DFT results

| compound | symmetry | measured | method | density [g/cm³] | energy above competing phases [meV/atom] | cohesive energy [eV/atom] |
|---|---|---|---|---|---|---|
| BaBr2 | P-3m1 | BaBr2 (C23, Pnma): density = 4.781 g/cm³; BaBr2 (Pnma): cohesive energy = 275.8 kcal/mol | GGA-PBE | 3.35 | 73 | 3.74 |
| Tl2CdSiS4 | I-42m | - | r2SCAN+rVV10 | 5.84 | 14 | 3.60 |